amorphous InGaZnO4 of low density (5.24 g/cm³), Zn atom (neighbours O at 1.96, 2.05, 2.06 and 2.07 Å; nearest metal In at 3.10 Å; 2.22 Å from the defect) at an O vacancy with one H 2.5 Å away (charge 0; as H on metal; the missing O was bonded to 1 In, 1 Ga and 1 Zn; the metals nearest to the vacant site are In at 2.0 Å, Zn at 2.2 Å, In at 2.6 Å, Ga at 3.1 Å and Zn at 3.1 Å) / r²SCAN (remark: a learned potential made the glass; this form is never the stable one in HSE06) / integrated s spin density within the atom's PAW sphere: 0.006 electrons / p-orbital spin population in the atom's PAW sphere: 0.015 electrons / d component of the site-projected spin magnetisation (PAW sphere): 0.015 electrons
amorphous In-Ga-Zn-O (In:Ga:Zn = 2:3:1), In atom (neighbours O at 2.08, 2.08, 2.11, 2.12 and 2.25 Å; nearest metal Ga at 3.17 Å; 4.44 Å from the defect) at an O vacancy with one H 3.4 Å away (charge 0; as H on metal; the missing O was bonded to 2 In and 2 Ga; the metals nearest to the vacant site are In at 2.2 Å, In at 2.3 Å, Zn at 2.4 Å, In at 2.7 Å and Ga at 3.2 Å) / r²SCAN (remark: a learned potential made the glass; this form is never the stable one in HSE06) / integrated s spin density within the atom's PAW sphere: 0.004 electrons / p-orbital spin population in the atom's PAW sphere: 0.002 electrons / d component of the site-projected spin magnetisation (PAW sphere): 0.001 electrons
amorphous GaZnO_x (Ga/Zn = 2/1), Zn atom (neighbours O at 1.96, 1.98, 1.98, 2.02 and 2.36 Å; nearest metal Ga at 3.07 Å; 2.06 Å from the defect) at an O vacancy with one H 3.6 Å away (charge 0; as H on metal; the missing O was bonded to 2 Ga and 1 Zn; the metals nearest to the vacant site are Ga at 1.6 Å, Ga at 1.8 Å, Zn at 2.1 Å, Ga at 3.2 Å and Ga at 3.3 Å) / LAK on r2SCAN geometries (remark: a learned potential made the glass; this form is never the stable one in HSE06) / integrated s spin density within the atom's PAW sphere: -0.001 electrons / p-orbital spin population in the atom's PAW sphere: -0.001 electrons / d component of the site-projected spin magnetisation (PAW sphere): 0.001 electrons